Calculated properties

According to PBE+D3(BJ), a 2D form of ZnMgCl4 (C2/m, #12) (1L) has an ionization potential of 7.86 eV. At the HSE06@PBE level, a (111) surface slab of Ag2O (thickness: approx. 8 Å) shows an ionization potential of 5.97 eV.